MnPd2 (Immm) (double counting: fixed, bands: r2scan, kelvin: 600) was studied in r2SCAN+DMFT at 600 K with a fixed double counting, paramagnetic, with an assumed rate for phonons, where its ρ(T = 600 K) calculated within DMFT equals 74 micro-ohm cm and its thermoelectric power calculated within DMFT at 600 K equals 35 uV/K.
Mn5Ni (Amm2) was studied in r2SCAN+DMFT at 600 K with a fixed double counting, paramagnetic, with an assumed rate for phonons, where its ρ(T = 600 K) calculated within DMFT equals 130 micro-ohm cm and its thermoelectric power calculated within DMFT at 600 K equals -1 uV/K.
CrMnSi4 (P4/mmm) was studied in r2SCAN+DMFT at 600 K with a fixed double counting, paramagnetic, with an assumed rate for phonons (remark: with mostly assumed scattering), where its ρ(T = 600 K) calculated within DMFT equals 253 micro-ohm cm and its thermoelectric power calculated within DMFT at 600 K equals -25 uV/K.
Ti2MnCo3Sb3 (Imm2) (double counting: fixed, bands: r2scan, kelvin: 600) was studied in r2SCAN+DMFT at 600 K with a fixed double counting, paramagnetic, with an assumed rate for phonons, where its ρ(T = 600 K) calculated within DMFT equals 615 micro-ohm cm and its thermoelectric power calculated within DMFT at 600 K equals -41 uV/K.
Within r2SCAN+DMFT at 600 K with a fixed double counting, paramagnetic, with an assumed rate for phonons, CoNiAs4 (P2_1/c) (double counting: fixed, bands: r2scan, kelvin: 600) (remark: with mostly assumed scattering) is found to have a ρ(T = 600 K) calculated within DMFT of 66 micro-ohm cm and a thermoelectric power calculated within DMFT at 600 K of -8 uV/K.
Th2Mn6CoNiP24 (R-3) (double counting: fixed, bands: r2scan, kelvin: 600) was studied in r2SCAN+DMFT at 600 K with a fixed double counting, paramagnetic, with an assumed rate for phonons, where its ρ(T = 600 K) calculated within DMFT equals 340 micro-ohm cm.
Within r2SCAN+DMFT at 600 K, paramagnetic, with an assumed rate for phonons, V6O13 (Fmmm) is found to have a ρ(T = 600 K) calculated within DMFT of 433 micro-ohm cm.
Within r2SCAN+DMFT at 600 K, paramagnetic, with an assumed rate for phonons, BaTiHO2 (P4/mmm) (double counting: following, bands: r2scan, kelvin: 600) is found to have a ρ(T = 600 K) calculated within DMFT of 197 micro-ohm cm.
Within r2SCAN+DMFT at 600 K with a fixed double counting, paramagnetic, with an assumed rate for phonons, LiMn3Ge2Te6 (R-3m) (double counting: fixed, bands: r2scan, kelvin: 600) is found to have a ρ(T = 600 K) calculated within DMFT of 352 micro-ohm cm and a thermoelectric power calculated within DMFT at 600 K of 39 uV/K.
Within r2SCAN+DMFT at 600 K with a fixed double counting, paramagnetic, with an assumed rate for phonons, Fe4Ni3 (P-1) is found to have a ρ(T = 600 K) calculated within DMFT of 76 micro-ohm cm and a DMFT thermopower in the paramagnetic state at 600 K of 0.0 uV/K.
Ta5Fe6GeSb4 (P1) was studied in r2SCAN+DMFT at 600 K with a fixed double counting, paramagnetic, with an assumed rate for phonons, where its ρ(T = 600 K) calculated within DMFT equals 2822 micro-ohm cm.
MoPt2-type CrNi2 (double counting: fixed, bands: r2scan, kelvin: 600) was studied in r2SCAN+DMFT at 600 K with a fixed double counting, paramagnetic, with an assumed rate for phonons (remark: with mostly assumed scattering), where its ρ(T = 600 K) calculated within DMFT equals 38 micro-ohm cm.
Within r2SCAN+DMFT at 600 K, paramagnetic, with an assumed rate for phonons, RuO2 (Pa-3) (remark: with mostly assumed scattering) is found to have a ρ(T = 600 K) calculated within DMFT of 96 micro-ohm cm and a thermoelectric power calculated within DMFT at 600 K of 6 uV/K.
Within r2SCAN+DMFT at 600 K, paramagnetic, with an assumed rate for phonons, Ni4O5 (I4/m) (double counting: following, bands: r2scan, kelvin: 600) is found to have a ρ(T = 600 K) calculated within DMFT of 233 micro-ohm cm.
Within r2SCAN+DMFT at 600 K, paramagnetic, with an assumed rate for phonons, Cu3GeO4 (R3m) (double counting: following, bands: r2scan, kelvin: 600) (remark: with mostly assumed scattering) is found to have a ρ(T = 600 K) calculated within DMFT of 581 micro-ohm cm and a thermoelectric power calculated within DMFT at 600 K of 34 uV/K.
KFe2P2 (I4/mmm) (double counting: fixed, bands: r2scan, kelvin: 600) was studied in r2SCAN+DMFT at 600 K with a fixed double counting, paramagnetic, with an assumed rate for phonons (remark: with mostly assumed scattering), where its ρ(T = 600 K) calculated within DMFT equals 126 micro-ohm cm.